Computed values

G0W0 with spin-orbit coupling predicts that TlIn5Se7 (P21/m) has a calculated energy gap of 0.95 eV. r2SCAN+U predicts that monoclinic Ba16Mn7GeO32 (C2/m) has an atomic volume of 14.7 Å^3/atom. hybrid DFT (HSE06) predicts that tetragonal Tl2ZnGeTe4 (I-42m) has an atomic volume of 31.6 Å^3/atom. the study of adsorption in BEEF-vdW (on RPBE's structures) predicts that the (10-10) surface of hexagonal titanium diboride (slab: large) has a BEEF-vdW uncertainty in the adsorption energy of CO of 0.18 eV. DFT (r2SCAN) gives orthorhombic Nd3Ni2Ga3 (Cmcm) (remark: 4f moments left out) a net magnetic moment μ of 0.00 μB per atom. PBEsol against the same mixture relaxed again gives monoclinic AgBiTe (C2/m) (compare: mixture) an E(compound) − E(competing-phase mixture) in PBEsol of 107 meV atom⁻¹. r2SCAN+rVV10 gives the (110) surface of orthorhombic Ba2F5 (Ibam) an E_vac − EF of 6.49 eV. DFT (r2SCAN) gives the (001) surface of tetragonal NdScSb (I4/mmm) a surface energy σ of 0.75 J m-2.